[HSE] zincite (ZnO), pair made of lithium in an interstitial position and a copper atom occupying a zinc lattice site, charge +1, spin 1/2, about C1 symmetry, nucleus: Li with 3 O at 1.87 to 1.97 Å, 1 Cu at 2.41 Å and 5 Zn at 2.41 to 2.54 Å, part of the defect, 2.41 Å from the atom with the most spin: isotropic hyperfine constant a(⁷Li) = -1.01 MHz, axial component b of the ⁷Li hyperfine tensor (A∥ = A_iso + 2b) = 1.65 MHz, C_Q(⁷Li) = -0.17 MHz, integrated spin magnetization in the atom's Voronoi volume = -0.003 electrons